First-principles data

1. unsupported 8-cation-layer Hf0.5Zr0.5O2 (001) slab cleaved from the tetragonal P42/nmc phase, indexing cell 3.6 × 3.6 × 5.2 Å, alternate-plane Hf/Zr order, substitution per face: 2 × (2 F for one O) per 26 Å²: r2SCAN+rVV10 (remark: not checked against measurements; it may have no barrier to the lower form; only metastable) mean bond length in cation layer 1 (counted from the face with the higher vacuum level) 2.084 Å, mean bond length in cation layer 2 (counted from the face with the higher vacuum level) 2.154 Å, mean bond length in cation layer 3 (counted from the face with the higher vacuum level) 2.161 Å, mean bond length in cation layer 4 (counted from the face with the higher vacuum level) 2.160 Å, mean bond length in cation layer 5 (counted from the face with the higher vacuum level) 2.160 Å, mean bond length in cation layer 6 (counted from the face with the higher vacuum level) 2.161 Å